Q: What does RPBE//r2SCAN+rVV10 give for the etch step HCl(g) → Cl (on 1 Ti) + H (on 1 O) (HCl splitting its H-Cl bond, starting over Ti and O) on hydroxylated anatase TiO2(001), with 4.7 terminal OH per nm² (1.28 nm² cell) (remark: not checked against measurements; other bonds change too)?
A: The energy of the same dissociation (from the separated reactants to its lowest product found, which may be bonded otherwise than in the equation) is 0.12 eV.